Simulation summary

bare Ru(0001), reaction Hf(NMe2)4 → C8H23HfN4* + H* (by C-H scission; Hf(NMe2)4 = tetrakis(dimethylamido)hafnium) at a full inhibitor layer of hexanethiol (bound by HexSH → C6H13S* + ½ H2; 5.7 per nm²), less one molecule per cell,, 1.57 nm² cell by r2SCAN+rVV10 (remark: not checked against measurements; from a constrained structure, not a true saddle) => saddle-point energy relative to the isolated reactants 3.06 eV, activation barrier relative to the adsorbed state 3.77 eV, ΔE<sub>TS</sub>, inhibited minus uninhibited surface, each at its best site 6.63 eV
wz-CoO(0001) with 5.7 bridging OH nm⁻², as a model of the native oxide on cobalt, reaction Ru(EtCp)2 → C14H17Ru* + H* (by C-H scission; Ru(EtCp)2 = bis(ethylcyclopentadienyl)ruthenium) at a full inhibitor layer of butanethiol (bound by BuSH + OH* → C4H9S* + H2O; 5.7 per nm²), surface cell area 1.40 nm², p = 10 Pa by transition-state theory on HSE06-D3(BJ)//r2SCAN+rVV10 (remark: not checked against measurements; from a constrained structure, not a true saddle; with estimated vibrations) => activation energy for reaction out of the adsorbed state from the Arrhenius equation at 250 °C 6.65 eV, log10 k<sub>fwd</sub> (k<sub>fwd</sub> in s⁻¹, adsorbed reactant) at 250 °C -50.9, lg of the reactive collision probability at the surface at 250 °C -65.8
bare α-Al<sub>2</sub>O<sub>3</sub> (0001) substrate, surface O atom (bonded to 2 Al, and to Si of the adsorbate; 0.3 Å above the adsorbate-free surface's top heavy atom) beside intact adsorbed SiF4, surface concentration Γ = 0.73 nm⁻² by PBEsol ΔSCF on r2SCAN+rVV10 geometries (remark: its lab check passed, but had no case like this; partly dissociated, with a bond stretched by over 18%; a bond of the surface opens) => O 1s binding energy (referenced to the vacuum level of the adsorbate-free surface, calibrated to one measured line) 537.66 eV, oxygen 1s core-electron binding energy shift (ΔCEBE) from the same level in the substrate 2.19 eV
the reaction Pt(CH3)3(Cp)* + H* → Pt(CH3)3* + CpH* on Si-terminated PtSi(011) (axes b < a < c) by harmonic transition-state theory on r2SCAN+rVV10//rev-vdW-DF2 (remark: the same calculation in rev-vdW-DF2 missed its lab check on barriers; the path may rise further; a much lower path may exist; only an estimate, as no saddle converged) => log10 of the forward reaction rate per site in s⁻¹ at unit coverages and 200 °C -0.9, log10 of the forward reaction rate per site in s⁻¹ at unit coverages and 300 °C 1.2, log10 of the forward reaction rate per site in s⁻¹ at unit coverages and 400 °C 2.8, log10(k<sub>rev</sub>/s⁻¹) at 300 °C, per site at unit coverages -19.6
the reaction RuCp2(g) + 1/2 Si2H6(g) → RuSi(s) + 2 CpH(g) + 1/2 H2(g) by r2SCAN+rVV10//rev-vdW-DF2 (remark: this method missed its lab check, putting depositions too far uphill) => electronic contribution to the reaction energy -1.40 eV, ΔG<sub>rxn</sub> (200 °C, each gas at 1 bar) -2.09 eV, ΔG<sub>rxn</sub> (300 °C, each gas at 1 bar) -2.24 eV, ΔG<sub>rxn</sub> (400 °C, each gas at 1 bar) -2.39 eV
proton bonded to O at the 180° domain wall on (110) in polar orthorhombic (Pca2₁) HfO<sub>2</sub>, with the tetragonal pattern reversed and the polar layers in register, charge +1, defect at (0.25, 0.75, 0.25) of the non-polar parent's cell, 3-fold O site, one defect per 73 Å² of wall, wall moving with oxygen crossing the cation plane by PBEsol on r2SCAN+rVV10 geometries (remark: not checked against measurements; depends on the cell's width) => ΔE‡ for motion of the undefected domain wall, same area of wall 0.276 eV
an isolated pair of neutral Se and Pb atoms, lowest electronic state found, spin-unrestricted by scalar-relativistic r2SCAN => 2M_S at R = 0.9 Å 0.00, 2M_S at R = 1 Å 0.00, 2M_S at R = 1.1 Å 0.00, 2M_S at R = 1.2 Å 0.00, 2M_S at R = 1.3 Å 0.00, 2M_S at R = 1.4 Å 0.00
ordered Hf<sub>0.5</sub>Zr<sub>0.5</sub>O<sub>2</sub> (No. 4), Zr-site W (W<sub>Zr</sub>), alloy with an ordered atomic arrangement by HSE06 (remark: spin-orbit coupling matters here, and is left out; less sure for a partly filled d or f shell; a charge may not be stable; the carriers may be the host's own; the host's gap may be too narrow) => E(3−/4−) - E<sub>VBM</sub> 5.49 eV, E<sub>CBM</sub> - E(3−/4−) 0.25 eV
non-crystalline HfO<sub>2</sub> with 6.7 surface OH groups per square nanometer, reaction O-H* + EtI → O-C2H5* + HI (EtI = iodoethane), 1.19 nm² periodic slab model by r2SCAN+rVV10 (remark: not checked against measurements; one patch of a glass that a learned potential made) => E(adsorbed products) − E(separated reactants) -0.16 eV, reaction energy from the separated reactants to the separated products 0.30 eV, byproduct desorption energy, E<sub>des</sub> 0.46 eV
gaseous Sn(OH)(OiPr)⁻, doublet, anion of: hydroxo(isopropoxo)tin by ωB97X-D3(BJ) => distance from the Sn centre to the nearest ligand O atom 2.070 Å, longest centre–ligand distance r<sub>max</sub>(Sn–O) 2.082 Å, O–Sn–O interatomic angle 93 °
W (bcc) Σ57[1-10](774) STGB by RPBE (remark: the same calculation in r2SCAN missed its lab check) => grain boundary energy 2.610 J m⁻²
undercoordinated Si atom with three O neighbours near the interface of 4H-SiC/SiO<sub>2</sub> on the polar faces of the 4H-SiC, 4.6 Å into the amorphous SiO2 from interface 1, the Si face, (0001), of 4H-SiC against SiO2, total charge 0, reaction: Si• + HCl → Si-Cl + H by LC-ωPBE (remark: one path at one site in one model; not checked against measurements) => total-energy change from initial to final state -0.30 eV
single-layer SnSe with the SnS-type structure, ε<sub>zigzag</sub> = -2%, armchair axis fixed, relaxed from a polar configuration by r2SCAN+rVV10 (remark: not checked against measurements) => 2D normal stress along the armchair axis (tension positive, compression negative) -0.42 N/m, zigzag-direction 2D stress (positive in tension) -0.86 N/m
Y<sub>3</sub>Ni<sub>4</sub>B<sub>4</sub>C<sub>3</sub> (No. 139), at the r2SCAN equilibrium geometry by r2SCAN + SOC + Boltzmann transport with a constant mean free path (remark: the same calculation in r2SCAN missed its lab check) => low-field ordinary Hall constant at 295 K for a field applied along the a direction (positive if hole-like) -6.31 ×10⁻¹⁰ m³/C, initial slope dρ_H/dB of the ordinary Hall resistivity at 295 K for B ∥ c (negative if electron-like) -6.82 ×10⁻¹⁰ m³/C, 295 K ordinary Hall coeff. (low field, avg. over directions, − for electrons, + for holes) -6.48 ×10⁻¹⁰ m³/C
the reaction Al(C2H5)2* + TiF4* → Al(C2H5)2F* + TiF3* on Al-terminated Al3Ti(110) by optB88-vdW//rev-vdW-DF2 (remark: the same calculation in rev-vdW-DF2 missed its lab check; further bonds break past the saddle) => reaction barrier referenced to the separately adsorbed reactants 0.63 eV
amorphous In-Ga-Zn oxide (In:Ga:Zn = 2:1:1), O atom (bonded to 1 In and 2 Ga; 3.72 Å from the defect) at interstitial H (charge -1; as H on metal; nearest metals Zn at 1.7 Å, Zn at 1.8 Å, In at 2.1 Å, In at 3.1 Å and In at 3.3 Å) by HSE06 on r2SCAN geometries (remark: such values missed their lab check; a learned potential made the glass; usually not the lowest form at this charge) => ¹⁷O QCC (C_Q) 4.46 MHz